{"formula": "gaseous TaMeCl4", "case": "name: tetrachloro(methyl)tantalum", "xc": "G0W0@ωB97X-D3(BJ)//ωB97X-D3(BJ)", "remark": "not checked against measurements", "binding energy of occupied level 1 (counted from the highest, with levels of like energy grouped) [eV]": 11.1, "binding energy of occupied level 2 (counted from the highest, with levels of like energy grouped) [eV]": 11.3, "binding energy of occupied level 3 (counted from the highest, with levels of like energy grouped) [eV]": 11.7, "binding energy of occupied level 4 (counted from the highest, with levels of like energy grouped) [eV]": 12.3, "binding energy of occupied level 5 (counted from the highest, with levels of like energy grouped) [eV]": 12.6, "binding energy of occupied level 6 (counted from the highest, with levels of like energy grouped) [eV]": 13.2}
{"formula": "gaseous Co(MeCp)H", "case": "name: hydrido(methylcyclopentadienyl)cobalt", "xc": "G0W0@ωB97X-D3(BJ)//ωB97X-D3(BJ)", "remark": "not checked against measurements", "binding energy of occupied level 1 (counted from the highest, with levels of like energy grouped) [eV]": 8.2, "binding energy of occupied level 2 (counted from the highest, with levels of like energy grouped) [eV]": 8.6, "binding energy of occupied level 3 (counted from the highest, with levels of like energy grouped) [eV]": 8.9, "binding energy of occupied level 4 (counted from the highest, with levels of like energy grouped) [eV]": 9.3, "binding energy of occupied level 5 (counted from the highest, with levels of like energy grouped) [eV]": 9.5, "binding energy of occupied level 6 (counted from the highest, with levels of like energy grouped) [eV]": 9.6}
{"formula": "gaseous AlCl3(PH3)", "case": "name: trichloro(phosphine)aluminium", "xc": "G0W0@ωB97X-D3(BJ)//ωB97X-D3(BJ)", "binding energy of occupied level 1 (counted from the highest, with levels of like energy grouped) [eV]": 11.3}
{"formula": "gaseous AsOBr", "case": "name: bromooxoarsenic", "xc": "G0W0@ωB97X-D3(BJ)//ωB97X-D3(BJ)", "binding energy of occupied level 1 (counted from the highest, with levels of like energy grouped) [eV]": 10.7, "binding energy of occupied level 2 (counted from the highest, with levels of like energy grouped) [eV]": 11.1, "binding energy of occupied level 3 (counted from the highest, with levels of like energy grouped) [eV]": 13.2, "binding energy of occupied level 4 (counted from the highest, with levels of like energy grouped) [eV]": 14.0, "binding energy of occupied level 5 (counted from the highest, with levels of like energy grouped) [eV]": 18.8}
{"formula": "gaseous SiCl3(O2CH)", "case": "name: trichloro(formato)silane", "xc": "G0W0@ωB97X-D3(BJ)//ωB97X-D3(BJ)", "binding energy of occupied level 1 (counted from the highest, with levels of like energy grouped) [eV]": 11.8, "binding energy of occupied level 2 (counted from the highest, with levels of like energy grouped) [eV]": 12.2, "binding energy of occupied level 3 (counted from the highest, with levels of like energy grouped) [eV]": 12.4, "binding energy of occupied level 4 (counted from the highest, with levels of like energy grouped) [eV]": 12.5, "binding energy of occupied level 5 (counted from the highest, with levels of like energy grouped) [eV]": 13.1, "binding energy of occupied level 6 (counted from the highest, with levels of like energy grouped) [eV]": 13.2}
{"formula": "gaseous IrCp(PMe3)", "case": "name: (cyclopentadienyl)(trimethylphosphine)iridium", "xc": "G0W0@ωB97X-D3(BJ)//ωB97X-D3(BJ)", "remark": "not checked against measurements", "binding energy of occupied level 1 (counted from the highest, with levels of like energy grouped) [eV]": 6.1, "binding energy of occupied level 2 (counted from the highest, with levels of like energy grouped) [eV]": 6.2, "binding energy of occupied level 3 (counted from the highest, with levels of like energy grouped) [eV]": 6.8, "binding energy of occupied level 4 (counted from the highest, with levels of like energy grouped) [eV]": 7.0, "binding energy of occupied level 5 (counted from the highest, with levels of like energy grouped) [eV]": 7.5, "binding energy of occupied level 6 (counted from the highest, with levels of like energy grouped) [eV]": 7.8}